First-principles data

## Rb3In2Sb2 (Immm)
PBEsol results
density ρ: 4.29 g/cm3
decomposition energy ΔE_d (compound minus competing phases): 28 meV atom⁻¹
Fermi-level density of states: 0.32 per eV per atom

## Be₃HgTe₄ (P4̄3m)
r2SCAN results
density ρ: 5.98 g/cm3
decomposition energy ΔE_d (compound minus competing phases): 61 meV atom⁻¹
cohesive energy E_c: 2.96 eV atom⁻¹